NiAuTe in No. 216 by HSE06 -> calculated Eg 0.0 eV
Zr₂Cd in No. 194 by HSE06 -> calculated Eg 0.0 eV
TaCrSiC3 in P3m1 by SCAN+rVV10 -> calculated Eg 0.0 eV
Ta₂Co₃Cu in No. 166, shear strain of +4.5% between the [0001] and [11̄00] directions by WC -> calculated Eg 0.0 eV
Y₃Zn in No. 123 by LDA (VWN) -> calculated Eg 0.0 eV
TeOCl₂ in No. 29 by PBEsol -> calculated Eg 2.3 eV
Lu₂CrO₆ in No. 121, keeping the Lu₂MoO₆ lattice by B1WC -> calculated Eg 3.6 eV
MgLa2Al7 in P-4m2 by HSE06 -> calculated Eg 0.0 eV
Ca₂Fe₂OS₂F₂ in No. 139 by HSE06 (remark: doubtful) -> calculated Eg 1.6 eV
Ga₅PAs₃Sb in No. 44, keeping the Al₅PAs₃Sb lattice by r²SCAN0 -> calculated Eg 1.9 eV
Cu₂ZnGeTe₃S in No. 8, ε_[010] = +1.2%, uniaxial by TM -> calculated Eg 0.0 eV
Sr2SnO2SeS in Cm, +0.5% biaxial strain in the (100) plane by PBEsol -> calculated Eg 2.0 eV